{"formula": "monoclinic PuRbBrCl3", "sg": "C2/m", "xc": "r2SCAN+rVV10", "magnetization [T]": 0.32}
{"formula": "hexagonal InAuCe", "sg": "P-62m", "xc": "r2SCAN", "magnetization [T]": 0.18, "spin polarisation P(EF) [%]": 11}
{"formula": "rhombohedral GaCo4Ti2Ge", "sg": "R-3m", "xc": "r2SCAN", "magnetization [T]": 0.36, "spin polarisation P(EF) [%]": 100}
{"formula": "Ti4FeCo5", "sg": "P4/mmm", "xc": "r2SCAN", "magnetization [T]": 0.75, "spin polarisation P(EF) [%]": 57}
{"formula": "Y6GaSb2", "sg": "P-62m", "xc": "r2SCAN+rVV10", "magnetization [T]": 0.28, "spin polarisation P(EF) [%]": -58}
{"formula": "gamma-AlCe3", "xc": "r2SCAN", "magnetization [T]": 0.32, "spin polarisation P(EF) [%]": 38}
{"formula": "orthorhombic Sc5Ge2Sb2", "sg": "Cmce", "xc": "r2SCAN", "magnetization [T]": 0.037, "spin polarisation P(EF) [%]": 27}
{"formula": "monoclinic Np8CrS17", "sg": "C2/m", "xc": "r2SCAN", "magnetization [T]": 0.57, "spin polarisation P(EF) [%]": 100}
{"formula": "MnNbO4", "sg": "I-4m2", "xc": "r2SCAN+U", "magnetization [T]": 0.63, "spin polarisation P(EF) [%]": 100}
{"formula": "MnAuZn2", "sg": "I4/mmm", "xc": "r2SCAN", "magnetization [T]": 0.79, "spin polarisation P(EF) [%]": -14}
{"formula": "C15b Ni5Zr", "xc": "r2SCAN", "magnetization [T]": 0.25, "spin polarisation P(EF) [%]": -61}
{"formula": "BaIrF6", "sg": "R-3m", "xc": "r2SCAN", "magnetization [T]": 0.099}